DFT results

The reaction O-H* + HfCl4 → O-HfCl3* + HCl at a full inhibitor layer of bis(dimethylamino)dimethylsilane (bound by SiMe2(NMe2)2 + H* → SiC4H12N* + C2H7N; 3.1 per nm²) on a-Ta₂O₅ (4.7 OH/nm²) (1.27 nm² slab cell, gas phase at 10 Pa) was studied in transition-state theory on r2SCAN+rVV10 (remark: not checked against measurements; an unconfirmed saddle; one patch of a glass that a learned potential made; the slab has a lower form; with estimated vibrations), where its activation energy for reaction out of the adsorbed state from the Arrhenius equation at 250 °C equals 1.08 eV, its log10 of the prefactor of the reaction from the adsorbed state in s⁻¹ at 250 °C equals 10.8, its log10 of the rate constant from the adsorbed state in s⁻¹ at 250 °C equals 0.4 and its decadic logarithm of the reaction probability per incident molecule at 250 °C equals -13.0. Within transition-state theory on r2SCAN+rVV10, the reaction H2 → H* + H* on cobalt (0001) with 100% of its fcc hollows filled by adsorbed H (0.84 nm² slab cell, gas phase at 10 Pa) (remark: this method missed its lab check on barriers) is found to have an activation energy for reaction out of the adsorbed state from the Arrhenius equation at 250 °C of 1.17 eV, a log10 of the prefactor of the reaction from the adsorbed state in s⁻¹ at 250 °C of 9.1, a log10 of the rate constant from the adsorbed state in s⁻¹ at 250 °C of -2.2, a log10(k_−1/s⁻¹) for the reverse step at 250 °C of 12.7 and a decadic logarithm of the reaction probability per incident molecule at 250 °C of -14.1. The reaction [C4H11O3Si]* + Ru(tmm)(CO)3 → [C4H11O3Si]Ru(tmm)(CO)2* + CO (Ru(tmm)(CO)3 = tricarbonyl(trimethylenemethane)ruthenium) at a full inhibitor layer of butyltrihydroxysilane (bound by Si(nBu)(OH)3 + NH2* → SiC4H11O3* + NH3; 3.4 per nm²) on amorphous Si₃N₄ surface with 4.3 NH₂ nm⁻² and 4.3 NH nm⁻² (1.16 nm² slab cell, gas phase at 10 Pa) was studied in transition-state theory on HSE06-D3(BJ)//r2SCAN+rVV10 (remark: not checked against measurements; its edge-sharing tetrahedra may be unusually reactive; one patch of a glass that a learned potential made; the slab has a lower form; with estimated vibrations), where its activation energy for reaction out of the adsorbed state from the Arrhenius equation at 250 °C equals 2.24 eV, its log10 of the rate constant from the adsorbed state in s⁻¹ at 250 °C equals -8.1, its log10(k_−1/s⁻¹) for the reverse step at 250 °C equals 8.9 and its decadic logarithm of the reaction probability per incident molecule at 250 °C equals -21.6. The reaction MoO2(acac)2 → C10H13MoO6* + H* (by C-H scission; MoO2(acac)2 = bis(acetylacetonato)dioxomolybdenum) at a full inhibitor layer of butanethiol (bound by BuSH → C4H9S* + ½ H2; 5.9 per nm²) on bare Mo(110) (1.54 nm² cell, gas at 10 Pa) was studied in transition-state theory on rev-vdW-DF2//r2SCAN+rVV10 (remark: not checked against measurements; from a constrained structure, not a true saddle; the inhibitors move aside, over an unknown barrier; with estimated vibrations), where its activation energy for reaction out of the adsorbed state from the Arrhenius equation at 250 °C equals 4.94 eV, its log10 of the rate constant from the adsorbed state in s⁻¹ at 250 °C equals -38.1 and its decadic logarithm of the reaction probability per incident molecule at 250 °C equals -51.1. Within transition-state theory on rev-vdW-DF2//r2SCAN+rVV10, the reaction O-H* + HfCl4 → O-HfCl3* + HCl at a full inhibitor layer of butanethiol (bound by BuSH + OH* → C4H9S* + H2O; 5.7 per nm²), less one molecule per cell, on wurtzite CoO(0001) with 5.7 bridging OH per nm² (a model of cobalt's native oxide) (1.40 nm² cell, gas at 10 Pa) (remark: not checked against measurements; from a constrained structure, not a true saddle; the top may be a constrained point on the way into the layer; this method nearly closes the oxide's gap; with estimated vibrations) is found to have an activation energy for reaction out of the adsorbed state from the Arrhenius equation at 250 °C of 1.01 eV, a log10 of the rate constant from the adsorbed state in s⁻¹ at 250 °C of 2.6 and a decadic logarithm of the reaction probability per incident molecule at 250 °C of -9.4. Within transition-state theory on rev-vdW-DF2//r2SCAN+rVV10, the reaction O-H* + Hf(NMe2)4 → O-Hf(NMe2)3* + HNMe2 (Hf(NMe2)4 = tetrakis(dimethylamido)hafnium) at a full inhibitor layer of tris(dimethylamino)(methyl)silane (bound by SiMe(NMe2)3 + H* → SiC5H15N2* + C2H7N; 1.4 per nm²) on amorphous SiO2 with 4.1 OH per nm² (1.45 nm² cell, gas at 10 Pa) (remark: not checked against measurements; one patch of a glass that a learned potential made; the slab has a lower form; with estimated vibrations) is found to have an activation energy for reaction out of the adsorbed state from the Arrhenius equation at 250 °C of 0.66 eV, a log10 of the rate constant from the adsorbed state in s⁻¹ at 250 °C of 3.2, a log10(k_−1/s⁻¹) for the reverse step at 250 °C of 6.6 and a decadic logarithm of the reaction probability per incident molecule at 250 °C of -9.1. Within transition-state theory on optB88-vdW//r2SCAN+rVV10, the reaction HfCp(NMe2)3 → Hf(C5H5)(NMe2)2* + NMe2* (HfCp(NMe2)3 = (cyclopentadienyl)tris(dimethylamido)hafnium) at a full inhibitor layer of benzotriazole (bound by benzotriazole → C6H4N3* + ½ H2; 4.7 per nm²) on bare Cu(111) (1.48 nm² cell, gas at 10 Pa) (remark: not checked against measurements; a surface atom is drawn up, over an unknown barrier; from a constrained structure, not a true saddle; with estimated vibrations) is found to have an activation energy for reaction out of the adsorbed state from the Arrhenius equation at 250 °C of 3.45 eV, a log10 of the rate constant from the adsorbed state in s⁻¹ at 250 °C of -23.4 and a decadic logarithm of the reaction probability per incident molecule at 250 °C of -35.7. The reaction [C4H10O3Si]H* + MoO2Cl2 → [C4H10O3Si]MoO2Cl* + HCl at a full inhibitor layer of butyltrihydroxysilane (bound by Si(nBu)(OH)3 + OH* → SiC4H11O3* + H2O; 3.6 per nm²) on amorphous Al2O3 with 7.2 OH per nm² (1.11 nm² cell, gas at 10 Pa) was studied in transition-state theory on r2SCAN+rVV10 (remark: not checked against measurements; an unconfirmed saddle; one patch of a glass that a learned potential made; the slab has a lower form; with estimated vibrations), where its activation energy for reaction out of the adsorbed state from the Arrhenius equation at 400 °C equals 0.83 eV, its log10 of the prefactor of the reaction from the adsorbed state in s⁻¹ at 400 °C equals 13.2, its log10 of the rate constant from the adsorbed state in s⁻¹ at 400 °C equals 7.0 and its decadic logarithm of the reaction probability per incident molecule at 400 °C equals -4.1. The reaction MoCl5 → MoCl4* + Cl* at a full inhibitor layer of (dimethylamino)dimethyl(octyl)silane (bound by SiMe2(nOct)(NMe2) → SiC11H26N* + CH3*; 1.3 per nm²), less one molecule per cell, on clean tungsten (110) surface (1.48 nm² slab cell, gas phase at 10 Pa) was studied in transition-state theory on optB88-vdW//r2SCAN+rVV10 (remark: not checked against measurements; from a constrained structure, not a true saddle; other bonds change too; the inhibitors move aside, over an unknown barrier; with estimated vibrations), where its activation energy for reaction out of the adsorbed state from the Arrhenius equation at 400 °C equals 0.64 eV, its log10 of the rate constant from the adsorbed state in s⁻¹ at 400 °C equals 8.4, its log10(k_−1/s⁻¹) for the reverse step at 400 °C equals 7.3 and its log10 of the forward turnover frequency in s⁻¹ at 400 °C, neglecting the reverse reaction equals 4.1. Within transition-state theory on r2SCAN+rVV10, the reaction [C2H6N]* + HfCl4 → Cl* + [C2H6N]HfCl3 at a full inhibitor layer of (dimethylamino)trimethylsilane (bound by SiMe3(NMe2) → SiC3H9* + C2H6N*; 1.3 per nm²) on bare TiSi₂(001) in the C54 phase (1.57 nm² slab cell, gas phase at 10 Pa) (remark: not checked against measurements; from a constrained structure, not a true saddle; the slab has a lower form; the top may be a constrained point on the way into the layer; with estimated vibrations) is found to have an activation energy for reaction out of the adsorbed state from the Arrhenius equation at 250 °C of 0.06 eV, a log10 of the prefactor of the reaction from the adsorbed state in s⁻¹ at 250 °C of 13.5, a log10 of the rate constant from the adsorbed state in s⁻¹ at 250 °C of 12.8 and a decadic logarithm of the reaction probability per incident molecule at 250 °C of -0.1. The reaction O-H* + Mo(cht)(CO)3 → O-Mo(CO)3(cht·H)* (Mo(cht)(CO)3 = tricarbonyl(cycloheptatriene)molybdenum) on a-TiO₂ (4.1 OH/nm²) (1.46 nm² slab cell, gas phase at 10 Pa) was studied in transition-state theory on optB88-vdW//r2SCAN+rVV10 (remark: r2SCAN+rVV10 missed its lab check on sticking probabilities; one patch of a glass that a learned potential made), where its activation energy for reaction out of the adsorbed state from the Arrhenius equation at 250 °C equals 0.64 eV, its log10 of the rate constant from the adsorbed state in s⁻¹ at 250 °C equals 5.6, its log10(k_−1/s⁻¹) for the reverse step at 250 °C equals 7.6 and its log10 of the forward turnover frequency in s⁻¹ at 250 °C, neglecting the reverse reaction equals 1.7. The reaction O-H* + SiMe3(NMe2) → O-SiMe3* + HNMe2 (SiMe3(NMe2) = (dimethylamino)trimethylsilane) on TiN(111) capped by 1 ML O in the next-layer N positions, with one in three O bearing H (0.93 nm² slab cell, gas phase at 10 Pa) was studied in transition-state theory on rev-vdW-DF2//r2SCAN+rVV10 (remark: this method missed its lab check on sticking probabilities; a higher saddle may lie on the way), where its activation energy for reaction out of the adsorbed state from the Arrhenius equation at 250 °C equals 1.58 eV, its log10 of the rate constant from the adsorbed state in s⁻¹ at 250 °C equals -5.3, its log10(k_−1/s⁻¹) for the reverse step at 250 °C equals -2.4 and its decadic logarithm of the reaction probability per incident molecule at 250 °C equals -13.5. The reaction Hf(NMe2)4 → C8H23HfN4* + H* (by C-H scission; Hf(NMe2)4 = tetrakis(dimethylamido)hafnium) on clean NiAl (110) facet (0.92 nm² slab cell, gas phase at 10 Pa) was studied in transition-state theory on r2SCAN+rVV10 (remark: this method missed its lab check on sticking probabilities; crowded by its periodic images; with estimated vibrations), where its activation energy for reaction out of the adsorbed state from the Arrhenius equation at 250 °C equals 0.79 eV, its log10 of the prefactor of the reaction from the adsorbed state in s⁻¹ at 250 °C equals 13.0, its log10 of the rate constant from the adsorbed state in s⁻¹ at 250 °C equals 5.4, its log10(k_−1/s⁻¹) for the reverse step at 250 °C equals 6.5 and its decadic logarithm of the reaction probability per incident molecule at 250 °C equals 0.0. The reaction Ru(EtCp)(dmpd) → C14H19Ru* + H* (by C-H scission; Ru(EtCp)(dmpd) = (2,4-dimethylpentadienyl)(ethylcyclopentadienyl)ruthenium) at a full inhibitor layer of butanal (bound by butanal → C4H7O* + ½ H2; 3.8 per nm²), less one molecule per cell, on clean ruthenium (0001) surface (1.57 nm² slab cell, gas phase at 10 Pa) was studied in transition-state theory on optB88-vdW//r2SCAN+rVV10 (remark: not checked against measurements; with estimated vibrations), where its activation energy for reaction out of the adsorbed state from the Arrhenius equation at 250 °C equals 0.54 eV, its log10 of the rate constant from the adsorbed state in s⁻¹ at 250 °C equals 8.8, its log10(k_−1/s⁻¹) for the reverse step at 250 °C equals 6.6 and its decadic logarithm of the reaction probability per incident molecule at 250 °C equals -1.8. The reaction Mo(C6H6)2 → C12H11Mo* + H* (by C-H scission) on clean platinum (111) surface (1.07 nm² slab cell, gas phase at 10 Pa) was studied in transition-state theory on r2SCAN+rVV10 (remark: this method missed its lab check on sticking probabilities; crowded by its periodic images; its electronic state is in doubt; the adsorbed molecule has a nearly broken bond), where its activation energy for reaction out of the adsorbed state from the Arrhenius equation at 250 °C equals 1.31 eV, its log10 of the prefactor of the reaction from the adsorbed state in s⁻¹ at 250 °C equals 13.9 and its log10 of the rate constant from the adsorbed state in s⁻¹ at 250 °C equals 1.3. The reaction Si-H* + TiI4 → Si-I* + TiHI3 on 2×1-reconstructed Si(100) with both atoms of each dimer terminated by one H apiece (1.18 nm² slab cell, gas phase at 10 Pa) was studied in transition-state theory on optB88-vdW//r2SCAN+rVV10 (remark: r2SCAN+rVV10 missed its lab check on sticking probabilities), where its activation energy for reaction out of the adsorbed state from the Arrhenius equation at 250 °C equals 1.04 eV, its log10 of the rate constant from the adsorbed state in s⁻¹ at 250 °C equals 2.2, its log10(k_−1/s⁻¹) for the reverse step at 250 °C equals 9.4 and its decadic logarithm of the reaction probability per incident molecule at 250 °C equals -10.2.